First-principles data

- Co2IrTa (P4/mmm): DFT (LDA) lowest optical phonon at the zone centre (negative if imaginary) 130.2 cm⁻¹
- AgNaO (F-43m): SevenNet-0 (machine-learned potential) lowest optical phonon at the zone centre (negative if imaginary) 126.1 cm⁻¹
- BeSiZr (P63/mmc), under biaxial strain of +1.5% in the (10-10) plane: DFT-PBEsol lowest optical phonon at the zone centre (negative if imaginary) 174.5 cm⁻¹
- ordered MgSe0.5Te0.5 (R3m): PET-OMat-S (machine-learned potential) lowest optical phonon at the zone centre (negative if imaginary) 43.95 cm⁻¹
- ordered ZnS0.2Te0.8 (R3m): PET-MAD-S 1.6 (machine-learned potential) lowest optical phonon at the zone centre (negative if imaginary) 32.59 cm⁻¹
- Cu4TiW (F-43m): EAM (force field) lowest optical phonon at the zone centre (negative if imaginary) 71.27 cm⁻¹
- InGaAlP3 (Cm): GFN1-xTB (tight binding) lowest optical phonon at the zone centre (negative if imaginary) 68.39 cm⁻¹
- FNa2O8P (P3): SevenNet-0 (machine-learned potential) (remark: doubtful) lowest optical phonon at the zone centre (negative if imaginary) -100.4 cm⁻¹
- Mg2Pb (Fm-3m): DFT-r2SCAN lowest optical phonon at the zone centre (negative if imaginary) 176.3 cm⁻¹
- WSe2, sheet: DFT-PBE lowest optical phonon at the zone centre (negative if imaginary) 158.5 cm⁻¹
- Ga5PAs4 (R3m): PET-OMat-S (machine-learned potential) lowest optical phonon at the zone centre (negative if imaginary) 43.39 cm⁻¹
- TiIr2NbO8 (Cmmm): MACE-MPA-0 (machine-learned potential) lowest optical phonon at the zone centre (negative if imaginary) -129.3 cm⁻¹
- Al2O6ScY (I-42m): DFT-PBEsol lowest optical phonon at the zone centre (negative if imaginary) -237.5 cm⁻¹
- AgAsNF (R3m), on the lattice of NaAsNF: PBE+D3(BJ) lowest optical phonon at the zone centre (negative if imaginary) 51.11 cm⁻¹, mean electronic relative permittivity 10.55, long-wavelength refractive index (mean over directions) 3.248
- A15 AuTi3, under biaxial strain of +1.6% in the (001) plane: EAM (force field) lowest optical phonon at the zone centre (negative if imaginary) 51.22 cm⁻¹
- half-Heusler ScNiSb (F-43m): DFT-PBE lowest optical phonon at the zone centre (negative if imaginary) 194.1 cm⁻¹
- Cu2FN (P-4m2): revPBE lowest optical phonon at the zone centre (negative if imaginary) 47.57 cm⁻¹
- AlBiInO6Sc (R3): SevenNet-0 (machine-learned potential) lowest optical phonon at the zone centre (negative if imaginary) 76.97 cm⁻¹
- ordered InP0.6As0.4 (I-4m2): DFT-r2SCAN lowest optical phonon at the zone centre (negative if imaginary) 47.09 cm⁻¹
- lanthanum yttrium oxide (P3m1), under biaxial strain of +3% in the (0001) plane: PET-MAD-S 1.6 (machine-learned potential) lowest optical phonon at the zone centre (negative if imaginary) 106.7 cm⁻¹
- InSScTe2, 2D sheet, both in-plane lattice constants changed by +2%: DFT (LDA) lowest optical phonon at the zone centre (negative if imaginary) 10.76 cm⁻¹
- ordered AlP0.5Sb0.5 (R3m), pressurized to 6 GPa: PET-OMat-S (machine-learned potential) lowest optical phonon at the zone centre (negative if imaginary) 53.57 cm⁻¹
- CNNbTa (P3m1): PET-MAD-S 1.6 (machine-learned potential) lowest optical phonon at the zone centre (negative if imaginary) 121.4 cm⁻¹
- ordered AlP0.5As0.5 (R3m), same cell size and shape as Ga2PAs: GFN1-xTB (tight binding) lowest optical phonon at the zone centre (negative if imaginary) 76.48 cm⁻¹